With ωB97M-V//ωB97X-D3(BJ), we obtain for anion dissociation (GaHF$_2$⁻ → GaHF + F⁻, gas phase) (remark: not checked against measurements) a dissociation energy at 0 K of 3.05 eV.
With ωB97M-V//ωB97X-D3(BJ), we obtain for the gas-phase dissociation GaMePh⁺ → GaPh + CH3⁺ (remark: not checked against measurements) a dissociation energy at 0 K of 5.30 eV.
Calculations on the gas-phase dissociation TaH2F3⁺ (rearranged) → TaHF3 + H⁺ with ωB97M-V//ωB97X-D3(BJ) (remark: not checked against measurements) yield a dissociation energy at 0 K of 7.23 eV.
With ωB97M-V//ωB97X-D3(BJ), we obtain for the gas-phase dissociation MoH2Cl⁺ (rearranged) → MoHCl⁺ (rearranged) + H (remark: not checked against measurements) a dissociation energy at 0 K of 2.47 eV.
With ωB97M-V//ωB97X-D3(BJ), we obtain for the gas-phase dissociation SnMe2(OH)⁺ → SnMe(OH)⁺ + CH3 (remark: not checked against measurements) a dissociation energy at 0 K of 2.88 eV.
Calculations on the gas-phase dissociation Si(nPr)Cl⁺ → SiCl⁺ + nPr with ωB97M-V//ωB97X-D3(BJ) (remark: not checked against measurements) yield a dissociation energy at 0 K of 1.97 eV.
Calculations on the gas-phase dissociation SnH3(tBu)⁻ → SnH2(tBu) + H⁻ with ωB97M-V//ωB97X-D3(BJ) (remark: not checked against measurements; the ion is at best metastable) yield a dissociation energy at 0 K of 2.01 eV.
With ωB97M-V//ωB97X-D3(BJ), we obtain for the gas-phase fragmentation of InFBr$_2$⁺ to F⁺ and neutral InBr$_2$ (remark: not checked against measurements) a dissociation energy at 0 K of 11.28 eV.
Calculations on the gas-phase dissociation HfEtCl2⁺ (rearranged) → HfCl2 + C2H5⁺ with ωB97M-V//ωB97X-D3(BJ) (remark: not checked against measurements) yield a dissociation energy at 0 K of 4.08 eV.
Calculations on the gas-phase dissociation InEtCl⁺ → InCl + C2H5⁺ with ωB97M-V//ωB97X-D3(BJ) (remark: not checked against measurements) yield a dissociation energy at 0 K of 1.62 eV.
Calculations on the gas-phase dissociation SiH(NHMe)⁻ → SiH + NHMe⁻ with ωB97M-V//ωB97X-D3(BJ) (remark: not checked against measurements; more diffuse functions might bind the anion more; the ion is at best metastable) yield a dissociation energy at 0 K of 3.85 eV.
Calculations on the gas-phase dissociation Fe(dmbd)⁺ → Fe⁺ + dmbd (dmbd: 2,3-dimethylbutadiene) with ωB97M-V//ωB97X-D3(BJ) (remark: not checked against measurements; a ground state's spin is unsure) yield a dissociation energy at 0 K of 2.81 eV.
With ωB97M-V//ωB97X-D3(BJ), we obtain for removal of one neutral iodine atom from gaseous InBrI⁻ to leave InBr⁻ (remark: not checked against measurements) a dissociation energy at 0 K of 3.59 eV.
Calculations on the gas-phase dissociation SeOBr⁺ → SeBr + O⁺ with ωB97M-V//ωB97X-D3(BJ) (remark: not checked against measurements) yield a dissociation energy at 0 K of 8.12 eV.
With ωB97M-V//ωB97X-D3(BJ), we obtain for the gas-phase dissociation Zr(MeCp)⁻ → Zr + MeCp⁻ (remark: not checked against measurements; spin-contaminated; an atom's spin-orbit lowering may be too small) a dissociation energy at 0 K of 2.93 eV.
Calculations on anion dissociation (HfF$_4$(AsH$_3$)⁻ → HfF$_3$(AsH$_3$) + F⁻, gas phase) with ωB97M-V//ωB97X-D3(BJ) (remark: not checked against measurements) yield a dissociation energy at 0 K of 3.90 eV.